Calculated properties

* Sn2Ge8S2TeSe7 (Pm): PET-OMat-S (machine-learned potential) (remark: doubtful) energy of mixing from SnGe4SSe4 and SnGe4STe4 in the R3m structure 3.262 meV/atom
* SnGe4STe2Se2 (Pm): PET-OMat-S (machine-learned potential) (remark: doubtful) energy of mixing from SnGe4SSe4 and SnGe4STe4 in the R3m structure 9.467 meV/atom